Calculated properties

## otherwise clean silicon (001)-2×1 surface with one germanium atom just beneath the site, reaction SiH3* → SiH2* + H* (decomposition of an adsorbed fragment; the group's H moves to a surface Si atom that is three or more bonds from its site, and its Si atom bonds to a surface Si atom that is bonded to its site) at the two atoms of one dimer (Si-SiH3 and Si-H), cell cross-section 2.36 nm² parallel to the surface
r2SCAN+rVV10 results
remark: a bare dimer is flat rather than buckled in some state; other bonds change too; the product isn't quite the equation's
zero-point correction to the reaction energy: -0.01 eV

## Si(001)-(2×1) with SB steps having rebonded edges and H passivation away from the reaction site, reaction SiHCl(g) → SiHCl* (addition to dangling bonds; the Si atom bridges the two sites) at the two atoms of the upper terrace's last dimer (bare Si and bare Si), cell cross-section 4.73 nm² parallel to the surface
r2SCAN+rVV10 results
zero-point correction to the reaction energy (from the separated reactants to the product): 0.10 eV

## α-cristobalite SiO2(101) with 4.9 single silanols per nm², reaction O-SiH2I* + H → O-SiHI* + H2 (hydrogen abstraction by a radical; following O-H* + SiH2I2 → O-SiH2I* + HI; the grafted Si is bonded to one O of the surface), 1.63 nm² cell
r2SCAN+rVV10 results
zero-point correction to the reaction energy (from the separated reactants to the separated products): 0.01 eV

## clean W(110), reaction TiCl4 → TiCl3* + Cl* (dissociative adsorption), cell cross-section 1.13 nm² parallel to the surface
r2SCAN+rVV10 results
remark: other bonds change too
zero-point correction to the reaction energy (from the separated reactants to the product): 0.02 eV

## amorphous Si3N4 with 4.3 F and 4.3 NH per nm², etch step (*N)SiF3 + HCl(g) → *NH + SiClF3(g) (HCl breaking the last Si-N back bond; once the site has reacted with 2 HF), at the Si that starts bonded to F at 1.57, F at 1.57, F at 1.58 and N at 1.68 Å, whose 1.68 Å bond breaks, 1.16 nm² cell
r2SCAN+rVV10 results
remark: its edge-sharing tetrahedra may be unusually reactive; one patch of a glass that a learned potential made; one site of one small amorphous model; the reference surface relaxed to a lower form; the surface is metastable, as it has a lower form
zero-point correction to the reaction energy (from the separated reactants to the separated products): 0.11 eV

## clean Ti(0001), etch step HBr(g) → Br (on 3 Ti) + H (on 3 Ti) (HBr breaking its H-Br bond), simulation cell with a 1.19 nm² cross-section parallel to the surface
r2SCAN+rVV10 results
remark: r2SCAN+rVV10's magnetism here may be an artefact
zero-point correction to the reaction energy (from the separated reactants to the product): 0.05 eV

## amorphous ZrO2, reaction Zr-O + H2O → Zr-OH + H-O of one molecule with one Zr-O bond, at one 2.01 Å bond picked for a low transition state, with the attacked Zr bonded to 7 O, and the leaving O to 2 Zr at an angle of 150° to the bond
r2SCAN+rVV10 results
remark: a learned potential made the glass; other bonds change too; the molecule falls apart with next to no barrier; the attacked bond doesn't fully break
zero-point correction to the reaction energy (from the free gas and the empty glass): 0.12 eV

## clean Pt(111), reaction MoO2Cl2 → MoO2Cl* + Cl* (dissociative adsorption), cell cross-section 1.07 nm² parallel to the surface
r2SCAN+rVV10 results
remark: its electronic state is in doubt
zero-point correction to the reaction energy (from the separated reactants to the product): 0.00 eV

## clean Si(001)-2×1, strained by +1.5% in its plane, reaction P (second layer) + Si (top layer) → P (top layer) + Si (second layer) (direct exchange between the top two layers; the two bonded atoms swap places directly, with no adatom or vacancy to help), 2.44 nm² cell
r2SCAN+rVV10 results
remark: a bare dimer is flat rather than buckled in some state; on this stretched face a flat dimer may be lower
zero-point correction to the reaction energy: 0.02 eV

## Ru(0001) at a terrace loading of 6.0 Cl/nm², etch step *RuO2 + *Cl → RuO2Cl(g) (the Ru is an adatom, and takes Cl from the terrace), simulation cell with a 1.01 nm² cross-section parallel to the surface
r2SCAN+rVV10 results
remark: the open-shell product is less sure
zero-point correction to the reaction energy (to the separated products): -0.03 eV

## bare tetragonal SrTiO3(001), SrO-ended, etch step HCl(g) → Cl (on 2 Sr) + H (on 1 O) (HCl splitting its H-Cl bond, starting over Sr and O), 1.21 nm² cell
r2SCAN+rVV10 results
zero-point correction to the reaction energy (from the separated reactants to the product): 0.15 eV

## Si32P4O74 model of phosphosilicate glass with one phosphorus atom per eight silicon atoms, reaction Si-O + HCl → Si-Cl + H-O of one molecule with one Si-O bond, one bond chosen for product stability, 1.63 Å long, coordination 4 O at the attacked Si and 2 Si at the leaving O, angle at that O 137°
r2SCAN+rVV10 results
remark: the glass is a bond-switching model
zero-point correction to the reaction energy (from the free gas and the empty glass): 0.14 eV